Calculated properties

- reaction Ru(C6H6)* → Ru(cyclo[CCHCHCHCHCH])* + H* on Al/Ru-terminated RuAl(110): optB88-vdW//rev-vdW-DF2 (remark: the same calculation in rev-vdW-DF2 missed its lab check) barrier height from the adsorbed reactant to the transition state 1.02 eV
- amorphous oxide with a metal composition of In:Ga:Zn = 3:1:1, Zn atom (neighbours O at 2.03, 2.06, 2.09, 2.12 and 2.22 Å; nearest metal In at 3.07 Å), defect-free, melt-quenched sample 6: HSE06 ΔSCF on r2SCAN geometries (remark: not checked against measurements; a learned potential made the glass) Zn 2p binding energy relative to the average for zinc in the defect-free film 0.13 eV
- melt-quenched amorphous InGaZnO4 (quench rate 270 K/ps), hydroxyl's O at interstitial H (charge +1): HSE06 on r2SCAN geometries (remark: such values missed their lab check; a learned potential made the glass; some sites include a lasting rearrangement of the glass) unsigned ¹⁷O QCC (C_Q), avg. of 36 sites 5.61 MHz, min abs(C_Q) of ¹⁷O over 36 sites 2.80 MHz, 36-site maximum of the magnitude of C_Q = eQV_zz/h for O-17 7.21 MHz, SD (1σ) of abs(C_Q) for ¹⁷O over 36 sites 0.95 MHz, average absolute ¹⁷O quadrupole coupling constant C_Q for the 7 sites where O is bonded to 2 In and 1 Zn 5.44 MHz
- reaction HfCp(NH)Cl2* → Hf(HCl)CpNCl* on Hf/N-terminated HfN(100): harmonic transition-state theory on rev-vdW-DF2 (remark: this method missed its lab check on barriers; no saddle, and the path may rise further) decadic logarithm of the forward rate coefficient in s⁻¹ at 200 °C -18.6, decadic logarithm of the forward rate coefficient in s⁻¹ at 300 °C -12.8, decadic logarithm of the forward rate coefficient in s⁻¹ at 400 °C -8.7, log10(k_−1/s⁻¹), reverse step, T = 300 °C 11.6
- hydroxylated monoclinic ZrO2(001) slab with 7.5 bridging OH per square nanometre, etch step *Zr + *OH + HF(g) + HF(g) → *Zr-F + HF(g) + H2O(g) (HF turning OH into H2O, with a second HF as the proton's relay), supercell cross-section 1.07 nm²: r2SCAN+rVV10 (remark: not checked against measurements; a better way to the gas may need less; no saddle was found; the barrier from the intact adsorbed state is unknown) effective barrier (largest energy rise from an earlier to a later state along the pathway, including desorption) 2.04 eV
- hydroxylated rutile SnO2(110), with 4.7 terminal OH and 4.7 bridging OH per nm², ordered monolayer of the silanetriol C8H20O3Si (O-H* + R-Si(OH)3 → O-Si(OH)2R* + H2O, R = octyl), 4.66 molecules/nm², 2 per cell: rev-vdW-DF2 (remark: this kind of calculation missed its lab check; sensitive to the slab's thickness; such changes were mostly too negative; the silanes aren't cross-linked) ΔΦ (vacuum level shift, no band bending) -0.05 eV
- wurtzite GaN [P63mc], interstitial H next to interstitial N, net spin 1 μB at charge +1 and 0 μB at charge 0: DFT (r2SCAN) (remark: such values missed their lab check) structural relaxation energy of the q = +1 state from the atomic positions of the q = 0 state 0.90 eV, electron–phonon coupling strength (Huang–Rhys factor) in charge state +1, from the geometry of charge state 0 24, 1D effective phonon energy ħΩ, charge +1, +1/0 CCD 34 meV, structural relaxation energy of the q = 0 state from the atomic positions of the q = +1 state 0.76 eV, electron–phonon coupling strength (Huang–Rhys factor) in charge state 0, from the geometry of charge state +1 20, 1D effective phonon energy ħΩ, charge 0, +1/0 CCD 35 meV
- aminated monoclinic HfO2(001), with 3.8 bridging NH2 and 3.8 bridging OH per nm², C atom (in C7H5CoO2; bonded to H, 2 C and Co; one of 5 alike) of reacted CoCp(CO)2 (turned into C7H7CoNO2 (with NH2 from the slab, on Hf)), coverage 0.95 per nm²: r2SCAN on r2SCAN+rVV10 geometries (remark: the surface is metastable, as it has a lower form; other products may be lower) initial-state Bader charge of C (no core hole) -0.03 e, spread of the C 1s initial-state shifts across like atoms (highest minus lowest) 0.28 eV
- reaction Ni(CH2CHCH2)(Cp)* → Ni(cyclo[CCHCHCHCH])(CH2CHCH2)* + H* on Ni-terminated δ-Ni2Si(100) (axes b < a < c) precovered with 3.8 Cl per nm², cell cross-section 1.05 nm^2: harmonic transition-state theory on r2SCAN+rVV10//rev-vdW-DF2 (remark: the same calculation in rev-vdW-DF2 missed its lab check on clean surfaces' barriers; the layer rearranges into a higher form than its reference, and a lower one may exist; may be too fast, as any rise to the separated fragments isn't counted) decadic logarithm of the forward rate coefficient in s⁻¹ at 200 °C 0.8, decadic logarithm of the forward rate coefficient in s⁻¹ at 300 °C 3.0, decadic logarithm of the forward rate coefficient in s⁻¹ at 400 °C 4.6, log10 of the probability of reaction per impinging gas molecule at 300 °C, provided the layer does not block it 0.0
- CF3CF2CH2 + OH dissociation channel of the isolated C2F5CH2OH molecule, parent molecule: 2,2,3,3,3-pentafluoro-1-propanol: CCSD(T)//ωB97X-D3(BJ) (remark: not checked against measurements) BDE(0 K) 3.98 eV
- aqueous cleavage of the Si-O bond of Si(OSiH3)2(O⁻)-OSiH3 (a cluster model of SiO2 in an alkali) by H3PO4, plus 3 explicit H2O, etchant conc. 1 M, proceeding associatively: ωB97M-V/C-PCM//B3LYP-D4 (remark: this method missed its lab check; the change with temperature is unreliable) log10 of the reaction rate per bond in 1/s from the Eyring equation at 80 °C with 1 M etchant 5.3, log10 of the reaction rate per bond in 1/s from the Eyring equation at 160 °C with 1 M etchant 6.5
- bilayer of HfSSe (S-Hf-Se from the bottom) on HfSSe (Se-Hf-S from the bottom) in AcB BaC stacking, stacking listed bottom to top, anions in uppercase: HSE06-D3(BJ) on r2SCAN+rVV10 geometries (remark: not checked against measurements; sensitive to the layer spacing, which this method didn't relax) energy relative to AcB CbA stacking 87.32 meV per unit cell
- β-Si3N4(0001) surface with OH and NH densities of 6.0 and 6.0 per nm², after 0.7 HF per nm² were adsorbed, removal of one surface atom as NH3(g), 1.50 nm^2 surface supercell: rev-vdW-DF2//r2SCAN+rVV10 (remark: not checked against measurements; an upper bound; the starting surface has a lower form) energy required for removal at the least strongly held site found, any ligands being taken from the surface 4.47 eV
- β-Ga2O3 [C2/m], Li on Ga's site next to N on O's site, charge 0, spin 1/2, on the O site with 3 Ga at a mean 1.91 Å and the Ga site with 6 O at a mean 2.00 Å, about C1 symmetry, nucleus: Ga with 5 O at 1.94 to 2.03 Å and 1 N at 2.11 Å, 2.11 Å from the atom with the most spin: PBEsol on HSE06 geometries ⁶⁹Ga quadrupole coupling constant 12.6 MHz, N↑ − N↓ in the atom's Voronoi cell -0.001 electrons
- ordered AlSb0.75As0.25 [P-43m, no. 215], interstitial oxygen, alloy with an ordered atomic arrangement: hybrid DFT (HSE06) shortest O–Al bond length, q = +1 1.80 Å, shortest O–Al bond length, q = 0 1.78 Å, shortest O–Al bond length, q = -2 1.86 Å
- bare wurtzite ZnO(10-10), F atom (bonded to Mo; F-Mo 1.85 Å) of intact adsorbed MoF6, coverage 0.75 per nm²: HSE06 ΔSCF on r2SCAN+rVV10 geometries (remark: not checked against measurements; at best metastable, as a reacted form is lower; a bond of the surface opens; less sure, as electrons probably drifted into a level that the hole pulls down) E_B(F 1s) − E_B(F 1s, F bonded to Mo in MoF6 gas) -3.44 eV